First-principles data

crystal  symmetry  system  method  surface energy σ [J/m^2]
Ti6CoCu5  C2/m  (001) surface, 12.6 Å film  DFT (PBEsol)  2.0